DFT results

crystal	space group	case	method	remark	VBM depth below vacuum [eV]
ordered In₀.₂₅Ga₀.₇₅P₀.₇₅As₀.₂₅(11-20) surface	R3m	5.9 Å film	r2SCAN+D4	-	5.48
C1 S1 Sc2(11-20) surface	P6₃/mmc	3.4 Å film	r2SCAN+rVV10	-	4.35
ordered MoSe₀.₅Te₁.₅	C2/m	two-dimensional crystal, 1 layer	vdW-DF-C09	doubtful	4.95
Bi1 I1 Sr2(11-20) surface	R-3m	4.9 Å film	r2SCAN meta-GGA	-	3.84
NaHF₂ (sodium hydrogen fluoride)	Pnnm	(001)-oriented surface, 10.3 Å film	DFT (PBEsol)	-	8.19
Co4 Ge6 Sr1	-	(001)-cut slab, about 8 Å thick (on the ordered crystal's own axes), with Si for the outermost Ge	HSE06 hybrid DFT	-	4.47
InAsO₄ (indium(III) arsenate)	I4₁/amd	(110)-oriented surface, 9.7 Å film	HSEsol	-	9.09
Cs5AuAs2	R-3m	(11-20) surface, 6.1 Å film	DFT (PBEsol)	-	1.42
H2 Ra2 Te1	-	(101)-cut slab, about 8 Å thick (on the ordered crystal's own axes), with Cl for the outermost H	r2SCAN meta-GGA	-	3.58
Pb1 S2 Sn1	P2₁/c	two-dimensional crystal, 1 layer	HSE06 hybrid DFT	-	4.86
YAlO₃ (yttrium monoaluminate)	Pmc2₁	(010)-oriented surface, 11.3 Å film	DFT (PBEsol)	-	6.18
CrBr₂ (chromium dibromide)	P4₂/mnm	(001)-oriented surface, 7.5 Å film	vdW-DF2	-	5.67